First-principles data

bare Rh(111), ordered monolayer of the alkyne C20H38 (R-C≡CH → RCC* + ½ H2, R = octadecyl), 5.36 molecules per nm², 1 per cell by BEEF-vdW on rev-vdW-DF2 geometries (remark: this kind of calculation missed its lab check; such changes were mostly too negative) → change in work function on coating -1.39 eV
α-quartz SiO2 (P3221), F on O's site next to Zr on Si's site, in its lowest form at each charge by r2SCAN (remark: not checked against measurements) → relaxation volume (charge +1, Fermi level at the valence band top) 10.5 Å³, relaxation volume (charge +1, Fermi level at the conduction band bottom) 25.4 Å³, slope of the formation energy with tensile biaxial strain in the (001) plane (charge +1, Fermi level at the valence band top) -48 meV/%, slope of the formation energy with tensile strain under uniaxial stress along [100] (charge +1, Fermi level at the valence band top, minimum over orientations) -62 meV/%, slope of the formation energy with tensile strain under uniaxial stress along [100] (charge +1, Fermi level at the valence band top, maximum over orientations) 24 meV/%
clean anatase TiO2(101), Cl atom (bonded to Ti of the surface) of reacted SiCl4 (split into Cl3Si (on O and Ti) and Cl (on Ti)), θ = 0.86 nm⁻² by PBEsol ΔSCF on r2SCAN+rVV10 geometries (remark: not checked against measurements; other products may be lower) → core-level Cl 2p3/2 binding-energy shift (relative to Cl bonded to Si in gaseous SiCl4) -3.50 eV
baddeleyite (ZrO2), point defect La_{Zr}, μ_tot(q = +1) = 2 μB, μ_tot(q = 0) = 1 μB by DD-r2SCAN (remark: the same atoms are lower as another defect; from an extrapolated curve; such values missed their lab check) → relaxation energy (charge +1, from the geometry of charge 0) 1.01 eV, Huang Rhys factor (charge +1, from the geometry of charge 0) 23
chromium-doped wurtzite GaN (4.17% of cation sites), unstressed single-domain crystal, disorder represented by a single Ga46Cr2N48 quasirandom cell by r2SCAN (remark: the same calculation in r2SCAN+rVV10 missed its lab check; the gap is narrow, which makes responses unsure) → piezoelectric constant d33,f of a clamped film (along c) 2.10 pm/V
Zn2SnO4 (P4122), Ti on Zn's site, on the 4a site with 6 O neighbours at a mean 2.13 Å by r2SCAN with HSE06 band edges (remark: a further charge may be stable; this method missed its lab check) → highest stable charge 2 e
amorphous In-Ga-Zn oxide (In:Ga:Zn = 1:4:1), O atom (bonded to 3 Ga and 2 Zn at 1.90 to 2.48 Å), defect-free, quenched sample 4 by LAK on r2SCAN geometries (remark: such values missed their lab check; a learned potential made the glass) → quadrupole coupling C_Q of ¹⁷O 3.02 MHz
Sc-Al compound ScAl (No. 221), point defect Na_{Al}, element-rich limits at μ_i = μ_i(pure element) or where a vacancy formation energy reaches zero, other compounds neglected by RPBE on r2SCAN geometries (remark: not checked against measurements) → solution energy (Sc-rich, Na from bulk Na) 0.89 eV, solution energy (Al-rich, Na from bulk Na) 1.75 eV